Crystal, System, Theory, Remark, Result
GaN(10-10) (clean surface), "surface Ga atom (bonded to H and 3 N; 0.1 Å above the adsorbate-free surface's top heavy atom) beside reacted GeH4 (split into GeH3 (on N) and H (on Ga)), coverage 1.01 per nm²", PBEsol ΔSCF on r2SCAN+rVV10 geometries, "its lab check passed, but had no case like this; its calibration, in a metal, may not carry over; other products may be lower", "EB(Ga 2p3/2) (adsorbate-free surface E_vac = 0, calibrated to one experimental line) 1121.84 eV"
"Ru(0001), with a quarter layer of O in hcp hollows (2×2)", "Ga atom (bonded to 3 Cl, and to O of the surface) of intact adsorbed GaCl3, coverage 0.99 per nm²", r2SCAN ΔSCF on r2SCAN+rVV10 geometries, "its lab check passed, but had no case like this; its calibration, in a metal, may not carry over; at best metastable, as a reacted form is lower", BE(Ga 2p3/2) relative to the Fermi edge with single-line experimental calibration 1117.92 eV
bare (010) face of beta-Ga2O3, "surface Ga atom (bonded to 3 O, and to N of the adsorbate; 0.3 Å below the adsorbate-free surface's top heavy atom) beside reacted SiH(NMe2)3 (split into C4H12N2Si (on Ga and O), H (on Ga) and C2H6N (on Ga)), coverage 0.73 per nm²", r2SCAN ΔSCF on r2SCAN+rVV10 geometries, "its lab check passed, but had no case like this; the surface is metastable, as it has a lower form; its calibration, in a metal, may not carry over; other products may be lower", "EB(Ga 2p3/2) (adsorbate-free surface E_vac = 0, calibrated to one experimental line) 1123.21 eV"
hydroxylated α-Al2O3 (0001) facet with bridge-bonded OH at a surface concentration of 15.3/nm², "Ga atom (in CH3Ga; bonded to C, and to 3 O of the surface) of the adsorbed product of the step O-H* + O-GaMe2* → (O)2GaMe* + CH4 (earlier: GaMe3 binds at O-H and loses Me as CH4), coverage 0.73 per nm²", PBEsol ΔSCF on r2SCAN+rVV10 geometries, "its lab check passed, but had no case like this; its calibration, in a metal, may not carry over; the product may have lower forms", "EB(Ga 2p3/2) (adsorbate-free surface E_vac = 0, calibrated to one experimental line) 1121.07 eV"
wurtzite ZnO(10-10) face after fluorination to 11.9 F atoms per nm², "Ga atom (in C2H6Ga; bonded to 2 C, and to F and O of the surface) of reacted GaMe3 (split into C2H6Ga (on F and O) and CH3 (on Zn)), coverage 0.75 per nm²", PBEsol ΔSCF on r2SCAN+rVV10 geometries, "its lab check passed, but had no case like this; the surface is metastable, as it has a lower form; its calibration, in a metal, may not carry over; other products may be lower", "EB(Ga 2p3/2) (adsorbate-free surface E_vac = 0, calibrated to one experimental line) 1123.31 eV"
low-cristobalite SiO2 (101) facet terminated by single silanols at 4.9/nm², "Ga atom (in C4H10GaO3; bonded to 2 C, and to O of the surface) of the adsorbed product of the step O-GaEt2* + O3 → O-GaEt(CH2CH2-OOOH)* (earlier: GaEt3 binds at O-H and loses Et as C2H6), coverage 0.61 per nm²", PBEsol ΔSCF on r2SCAN+rVV10 geometries, "its lab check passed, but had no case like this; its calibration, in a metal, may not carry over; the product may have lower forms", "EB(Ga 2p3/2) (adsorbate-free surface E_vac = 0, calibrated to one experimental line) 1122.71 eV"
GaAs(110) (clean surface), "surface Ga atom (bonded to 3 As, and to F of the adsorbate; 0.3 Å below the adsorbate-free surface's top heavy atom) beside the adsorbed product of the step WF6 → WF5* + F*, coverage 0.74 per nm²", PBEsol ΔSCF on r2SCAN+rVV10 geometries, "its lab check passed, but had no case like this; its calibration, in a metal, may not carry over; the product may have lower forms; less sure, as electrons probably drifted into a level that the hole pulls down", "EB(Ga 2p3/2) (adsorbate-free surface E_vac = 0, calibrated to one experimental line) 1121.64 eV"
bare W(110), "Ga atom (bonded to 3 C, and to 3 W of the surface) of intact adsorbed GaMe3, coverage 0.88 per nm²", r2SCAN ΔSCF on r2SCAN+rVV10 geometries, "its lab check passed, but had no case like this; its calibration, in a metal, may not carry over; at best metastable, as a reacted form is lower", BE(Ga 2p3/2) relative to the Fermi edge with single-line experimental calibration 1116.14 eV